self-trapped hole center in the peroxide configuration (q = +2) in a low-density (4.75 g/cm³) a-InGaZnO4 model, in the few-Å vicinity of a VBM O atom, initially threefold coordinated (Zn 1.92 Å, Zn 1.94 Å, In 2.12 Å); HISS (remark: a learned potential made the glass; not checked against measurements, and a related check on crystals missed; a single hole may be bound too weakly; one site in one model; includes a lasting rearrangement of the glass); effective correlation energy U -0.67 eV